Formula & Space group & Case & Functional & Result \\
\hline
Ca2Cu6P5 & I4/mmm & no spin & r2SCAN & density 5.26 g/cm³; cohesive energy 3.97 eV/atom; states at Fermi level 0.17 per eV per atom \\
Li$_5$CuFe$_2$O$_8$ & P2, monoclinic & - & r2SCAN+U & density 4.11 g/cm³; energy above competing phases 35 meV/atom \\